Simulation summary

Al(Me-amd) adsorbed on Ni(111), Me-amd: N,N'-dimethylacetamidinate by rev-vdW-DF2 => shortest bond from adsorbate Al to surface Ni 2.35 Å, Al-N bond length within the adsorbate 1.93 Å, longest C-N bond length within the adsorbate 1.44 Å, Al-C bond length within the adsorbate 2.35 Å, C-C bond length within the adsorbate 1.49 Å
atomic Al adsorbed on Al/Ni-terminated NiAl(110) precovered with 3.2 I per nm², supercell area of 0.94 nm² by rev-vdW-DF2 => shortest bond from adsorbate Al to surface Ni 2.37 Å, shortest bond from adsorbate Al to surface Al 2.84 Å